Computed values

Calculations on Al4Au3Zr2 [#64] with DFT (r2SCAN) yield a plasma frequency of 3.29 eV, a rms Fermi velocity of 5.07 ×10⁵ m/s, a resistivity times mean free path of 24.6 ×10⁻¹⁶ Ω m², a lowest plasma frequency of 2.13 eV, a highest plasma frequency of 3.91 eV and a resistivity times mean free path along best axis of 18.6 ×10⁻¹⁶ Ω m².
With r2SCAN+rVV10, we obtain for C11H13BrN2O2 [P21] an energy of formation of -0.3 eV/atom.